{"compound": "gas-phase dissociative ionization e⁻ + AsH2Ph → AsHPh⁺ + H + 2 e⁻", "method": "PBE0-D3(BJ)//ωB97X-D3(BJ)", "remark": "not checked against measurements", "thermochemical onset at 0 K [eV]": 10.45}
{"compound": "ion-pair production in the gas phase (e + CF2I → CFI⁺ + F⁻ + e)", "method": "B2GP-PLYP-D3(BJ)//ωB97X-D3(BJ)", "remark": "not checked against measurements", "thermochemical onset at 0 K [eV]": 10.00}
{"compound": "gas-phase dissociative electron attachment e⁻ + MoO2Cl2(OMe2) → MoO2Cl(OMe2) + Cl⁻", "method": "B2GP-PLYP-D3(BJ)//ωB97X-D3(BJ)", "remark": "not checked against measurements", "thermochemical onset at 0 K [eV]": 0.22}
{"compound": "the gas-phase dissociative ionization e⁻ + CoMe → Co⁺ + CH3 + 2 e⁻", "method": "B2GP-PLYP-D3(BJ)//ωB97X-D3(BJ)", "remark": "not checked against measurements; the double hybrid and the other functionals disagree; spin-contaminated; an electronic state is unsure", "thermochemical onset at 0 K [eV]": 9.17}
{"compound": "appearance of Cl⁺ from gaseous HfCl3(OCH2CF3) under electron impact (co-products: HfCl2(OCH2CF3) + 2 e⁻)", "method": "r2SCAN-D4//ωB97X-D3(BJ)", "remark": "not checked against measurements", "thermochemical onset at 0 K [eV]": 18.30}
{"compound": "the gas-phase dissociative ionization e⁻ + In(OAc)3 → In(OAc)2⁺ + OAc + 2 e⁻", "method": "PBE0-D3(BJ)//ωB97X-D3(BJ)", "remark": "not checked against measurements", "thermochemical onset at 0 K [eV]": 10.79}
{"compound": "gas-phase dissociative ionization e⁻ + Rh(thd) → Rh⁺ + thd + 2 e⁻", "system": "thd: 2,2,6,6-tetramethyl-3,5-heptanedionato", "method": "B2GP-PLYP-D3(BJ)//ωB97X-D3(BJ)", "remark": "not checked against measurements; a ground state's spin is unsure; an atom's spin-orbit lowering may be too small", "thermochemical onset at 0 K [eV]": 10.81}
{"compound": "gas-phase DEA channel Te(SiH3)Cl + e⁻ → TeCl + SiH3⁻", "method": "ωB97M-V//ωB97X-D3(BJ)", "remark": "not checked against measurements", "thermochemical onset at 0 K [eV]": 1.07}
{"compound": "GeH2(NiPr2) + H⁻ channel of DEA to gaseous GeH3(NiPr2)", "method": "B2GP-PLYP-D3(BJ)//ωB97X-D3(BJ)", "remark": "not checked against measurements", "thermochemical onset at 0 K [eV]": 2.74}
{"compound": "gas-phase dissociative ionization e⁻ + AsPhCl2 → AsPhCl + Cl⁺ + 2 e⁻", "method": "r2SCAN-D4//ωB97X-D3(BJ)", "remark": "not checked against measurements", "thermochemical onset at 0 K [eV]": 16.18}
{"compound": "gas-phase dissociative electron attachment e⁻ + GeH3Ph → GeH3⁻ + Ph", "method": "B2GP-PLYP-D3(BJ)//ωB97X-D3(BJ)", "remark": "not checked against measurements", "thermochemical onset at 0 K [eV]": 2.28}
{"compound": "the gas-phase dissociative electron attachment e⁻ + SnO(OH)2 → SnO(OH)⁻ + OH", "method": "PBE0-D3(BJ)//ωB97X-D3(BJ)", "remark": "not checked against measurements", "thermochemical onset at 0 K [eV]": 0.15}